When the Zn-Ge pair (Zn_Ga–Ge_Ga) in β-Ga2O3 (charge 0, on the Ga site with 4 O at 1.84 to 1.87 Å, atom: Zn with 4 O at 1.90 to 1.97 Å, part of the defect) is calculated with r2SCAN ΔSCF (remark: such values missed their lab check, which had only other elements), the Zn 2p core-level shift with respect to Zn_Ga in the -1 charge state is 0.53 eV, the initial-state contribution to the Zn 2p core-level shift relative to substitutional Zn on the Ga site in charge state -1 is 0.86 eV and the core-hole screening contribution to the Zn 2p binding-energy shift with respect to substitutional Zn_Ga with charge -1 is -0.33 eV.
We ran r2SCAN ΔSCF on a substitutional Cl impurity at the Se site (Cl_Se) in sphalerite ZnSe (charge +1, atom: Zn with 3 Se at 2.41 Å and 1 Cl at 2.63 Å, 2.6 Å from the defect) (remark: such values missed their lab check, which had only other elements) and found that its Zn 2p XPS chemical shift relative to the defect-free host is 0.72 eV, its initial-state contribution to the Zn 2p core-level shift relative to the perfect crystal is 0.59 eV and its core-hole screening component of the zinc 2p XPS chemical shift vs. the defect-free crystal is 0.13 eV.
We ran r2SCAN ΔSCF on a Zn atom (neighbours O at 1.89, 1.95 and 2.09 Å; H at 1.61 Å; nearest metal Zn at 2.89 Å; 1.61 Å from the defect) at interstitial H (charge -1; as H on metal; nearest metals Zn at 1.6 Å, Zn at 1.6 Å, Ga at 3.0 Å, Zn at 3.5 Å and Zn at 3.6 Å) in a-Ga-Zn-O (cation ratio Ga:Zn = 1:2) (remark: not checked against measurements; a learned potential made the glass; usually not the lowest form at this charge; includes a lasting rearrangement of the glass; without the cell's charged background, about 0.2 eV higher per unit of positive charge) and found that its Zn 2p core-level binding energy shift relative to the Zn average in the defect-free film is -0.02 eV.
When a Zn atom (neighbours O at 1.86, 2.02, 2.16 and 2.18 Å; nearest metal Zn at 2.87 Å; 2.42 Å from the defect) at an O vacancy (charge +2; the missing O was bonded to 1 Ga and 2 Zn; nearest metals Zn at 1.9 Å, Ga at 2.4 Å, Zn at 2.4 Å, Ga at 2.7 Å and Zn at 2.8 Å) in amorphous Ga-Zn oxide (Ga:Zn = 1:1) is calculated with HSE06 ΔSCF on r2SCAN geometries (remark: not checked against measurements; a learned potential made the glass; without the cell's charged background, about 0.2 eV higher per unit of positive charge), the Zn 2p core-level binding energy shift relative to the Zn average in the defect-free film is 0.73 eV.